- amorphous InGaZnO4 with a low mass density of 5.24 g cm⁻³, O atom (bonded to 1 In, 1 Ga and 1 Zn at 1.82 to 2.11 Å) (the higher in coupling of 2 such), defect-free, quenched sample 1: r2SCAN with semicore states (remark: such values missed their lab check; a learned potential made the glass) ¹⁷O QCC (C_Q) 4.73 MHz
- amorphous-phase Ga2O3, O atom (bonded to 3 Ga at 1.85 to 1.91 Å) (the higher in coupling of 2 such), defect-free, quenched sample 1: HSE06 on r2SCAN geometries (remark: such values missed their lab check; a learned potential made the glass) ¹⁷O QCC (C_Q) 6.02 MHz
- amorphous In-Zn oxide (In:Zn = 1:1), O atom (bonded to 4 In; 3.19 Å from the defect) at interstitial H (charge -1; as a hydroxyl; nearest metals In at 2.6 Å, Zn at 2.6 Å, In at 2.6 Å, Zn at 2.7 Å and In at 2.9 Å): LAK on r2SCAN geometries (remark: such values missed their lab check; a learned potential made the glass; it may ionize in a larger cell; metals trap two of the electrons, and in HSE06 such forms are almost never as stable as charge +1) ¹⁷O QCC (C_Q) -2.43 MHz
- amorphous gallium zinc oxide with an atomic Ga:Zn ratio of 5:1, O atom (bonded to 3 Ga; 3.23 Å from the defect) at an O vacancy holding two H (charge +2; as one H on metal and a hydroxyl; the missing O was bonded to 2 Ga and 2 Zn; nearest metals Ga at 1.8 Å, Zn at 2.2 Å, Ga at 2.3 Å, Zn at 2.5 Å and Ga at 3.2 Å): HSE06 on r2SCAN geometries (remark: such values missed their lab check; a learned potential made the glass) ¹⁷O QCC (C_Q) 5.20 MHz
- amorphous 5:1:3 indium-gallium-zinc oxide, O atom (bonded to 3 In and 1 Zn at 1.99 to 2.28 Å) (the higher in coupling of 2 such), defect-free, quenched sample 3: HSE06 on r2SCAN geometries (remark: such values missed their lab check; a learned potential made the glass) ¹⁷O QCC (C_Q) 2.56 MHz
- amorphous 1:3:6 indium-gallium-zinc oxide, O atom (bonded to 2 Ga and 1 Zn; to 1 In, 2 Ga and 1 Zn without the defect; 2.98 Å from the defect) at interstitial H (charge -1; as a hydroxyl; nearest metals Ga at 2.3 Å, Zn at 2.4 Å, Zn at 2.5 Å, Zn at 2.6 Å and Zn at 2.6 Å): LAK on r2SCAN geometries (remark: such values missed their lab check; a learned potential made the glass; metals trap two of the electrons, and in HSE06 such forms are almost never as stable as charge +1; includes a lasting rearrangement of the glass) ¹⁷O QCC (C_Q) 3.01 MHz
- amorphous In-Ga oxide (In:Ga = 1:1), O atom (bonded to 4 In; 2.83 Å from the defect) at an O vacancy holding one H (charge +1; as H on metal; the missing O was bonded to 1 In and 2 Ga; nearest metals Ga at 1.8 Å, In at 2.0 Å, Ga at 2.7 Å, Ga at 3.0 Å and In at 3.2 Å): DFT (r2SCAN) (remark: such values missed their lab check; a learned potential made the glass) ¹⁷O QCC (C_Q) 1.75 MHz, asymmetry η_Q of the quadrupole coupling tensor 0.07
- amorphous indium zinc oxide with an atomic In:Zn ratio of 1:5, O atom (bonded to 1 In and 3 Zn; 3.82 Å from the defect) at interstitial H (charge -1; as H on metal; nearest metals Zn at 1.7 Å, Zn at 1.9 Å, In at 2.5 Å, Zn at 2.6 Å and Zn at 2.7 Å): HSE06 on r2SCAN geometries (remark: such values missed their lab check; a learned potential made the glass; usually not the lowest form at this charge; the sign means little, as η is near 1) ¹⁷O QCC (C_Q) 1.88 MHz
- amorphous 2:1:1 indium-gallium-zinc oxide, O atom (bonded to 2 In and 1 Ga; 2.99 Å from the defect) at an O vacancy holding two H (charge 0; as two H on metals; the missing O was bonded to 2 Ga and 1 Zn; nearest metals Ga at 1.9 Å, Zn at 1.9 Å, Ga at 2.2 Å, Ga at 2.8 Å and In at 3.6 Å): HSE06 on r2SCAN geometries (remark: such values missed their lab check; a learned potential made the glass; includes a lasting rearrangement of the glass) ¹⁷O QCC (C_Q) 5.10 MHz
- amorphous 3:1:2 indium-gallium-zinc oxide, O atom (bonded to 2 In and 1 Ga; 3.59 Å from the defect) at interstitial H (charge +1; as a hydroxyl; nearest metals In at 2.5 Å, Zn at 2.5 Å, Zn at 2.5 Å, Ga at 2.7 Å and Ga at 3.0 Å): LAK on r2SCAN geometries (remark: such values missed their lab check; a learned potential made the glass) ¹⁷O QCC (C_Q) 5.47 MHz
- amorphous indium gallium oxide with an atomic In:Ga ratio of 1:5, O atom (bonded to 1 In and 2 Ga; 2.53 Å from the defect) at an O vacancy (charge 0; the missing O was bonded to 3 Ga; nearest metals Ga at 1.4 Å, Ga at 1.5 Å, Ga at 2.3 Å, Ga at 2.7 Å and Ga at 3.4 Å): DFT (r2SCAN) (remark: such values missed their lab check; a learned potential made the glass; includes a lasting rearrangement of the glass) ¹⁷O QCC (C_Q) 4.21 MHz, asymmetry η_Q of the quadrupole coupling tensor 0.82
- amorphous Ga-Zn oxide (Ga:Zn = 1:1), O atom (bonded to 1 Ga and 2 Zn; 2.96 Å from the defect) at an O vacancy (charge 0; the missing O was bonded to 2 Ga and 2 Zn; nearest metals Zn at 1.7 Å, Ga at 1.8 Å, Ga at 1.8 Å, Zn at 2.6 Å and Zn at 3.1 Å): HSE06 on r2SCAN geometries (remark: such values missed their lab check; a learned potential made the glass) ¹⁷O QCC (C_Q) 6.23 MHz